Ir2Zr (No. 141) by r²SCAN -> ħω_p (intraband, unscreened) 4.87 eV, lowest of the three principal unscreened plasma energies 2.82 eV, lowest bulk plasmon energy 13.91 eV, solar absorptance of an opaque sample 42 %, T_lum (film thickness 10 nm) 16 %, energy width ΔE of the hyperbolic window 0.00 eV